DFT results

- BaH2SiP4O14 (P-1, triclinic), Ge dopant on a P site (site 2 of 2), 1 in 8: r²SCAN+rVV10 total spin magnetic moment of the cell 1 μB, highest spin moment of any atom 0.699 μB
- (100) Sc2AlSi2 surface (P4/mbm, tetragonal), 19.6 Å film: r²SCAN electron work function 3.6 eV
- W2Mo3Se10, Te substituting for Se (site 2 of 5) in a sheet, 1 in 20: HSE06 lattice constant a 3.294 angstrom, cell length b 28.53 angstrom, distance between the outermost atomic planes 3.586 angstrom, mean dopant-site bond length (CN = 3) 2.694 angstrom, change in the in-plane area per atom 0.615 %
- Hf2Fe3Sn (P63/mmc, hexagonal), neutral Hf vacancy, 36-atom cell: WC DOS within ~0.4 eV of E_F 0.730 states/eV per atom, electron spin polarization in an energy window around E_F -12.76 %, highest spin moment of any atom 1.768 μB
- Bi2Sb4Se3Te6 (Cm, monoclinic), 2D form, 2 layers: rVV10 (remark: doubtful) E_vac − E_CBM 4.8 eV
- PdSn, slab model of the (110) surface, about 10 Å thick: rev-vdW-DF2 calculated bandgap energy 0.0 eV
- HfZrTaS6 (P312, trigonal), neutral Ta self-interstitial, 27-atom cell: r²SCAN+D3(BJ) greatest distance moved by any host atom 2.917 angstrom
- Ba5Ga (P4/mmm), La substituting for Ba (site 2 of 3), 1 in 20: PBEsol DOS within ~0.4 eV of E_F 1.385 states/eV per atom
- Ta5AlSi2 (I4/mcm, tetragonal), Ge dopant on a Si site, 25% Ge: r²SCAN lattice constant a 6.618 angstrom, cell parameter along the c axis 11.92 angstrom, mean dopant-site bond length (CN = 9) 2.628 angstrom, change in cell volume per atom 0.759 %
- (110) TiNbMoAl surface (P4mm, tetragonal), 9.2 Å film: r²SCAN electron work function 4.7 eV
- VNi5In (P4/mmm, tetragonal), neutral vanadium antisite on the Ni site (10-fold site), 28-atom cell: LDA DOS within ~0.4 eV of E_F 0.772 states/eV per atom, electron spin polarization in an energy window around E_F 0.57 %, total spin magnetic moment of the cell 1.594 μB, highest spin moment of any atom 0.791 μB
- Rh5NiAl4 (P4/mmm, tetragonal): MACE-MPA-0 (machine-learned potential) (remark: without LO-TO splitting) highest-frequency Γ mode without LO–TO splitting 358 cm^-1